Formula	Method	Result
Nb/AlGaN2(0001)	r²SCAN	interface energy -0.48 J/m^2
Eu/InAlAs2(110)	r²SCAN	interface energy -3.15 J/m^2
cubic NiAl(110) on top of stannite-type Cu2CdSnTe4(001)	r2SCAN+rVV10	minimum interfacial distance 2.44 Å; potential step due to the interface dipole 0.16 eV
monoclinic InTaO4(11-1) on top of orthorhombic BaNb2O6(001)	r2SCAN+rVV10	ideal work of separation (W_sep) 1.55 J/m^2; minimum interfacial distance 1.93 Å; potential step due to the interface dipole 0.50 eV
cubic Ca3SnO(110) on top of cubic MgSe(100)	r2SCAN+rVV10	ideal work of separation (W_sep) 0.68 J/m^2; minimum interfacial distance 2.78 Å; potential step due to the interface dipole -0.33 eV
Hf2Au/ZnSe(110)	r²SCAN	interface energy 0.47 J/m^2
cubic Sr3SnO(100) on top of hexagonal SrAg5(11-21)	r2SCAN+rVV10	ideal work of separation (W_sep) 1.54 J/m^2; minimum interfacial distance 2.81 Å; contact potential difference V_CPD -0.20 eV
cubic TaC(100) on top of hexagonal La(0001)	r2SCAN+rVV10	ideal work of separation (W_sep) 2.57 J/m^2; minimum interfacial distance 2.59 Å; contact potential difference V_CPD 0.32 eV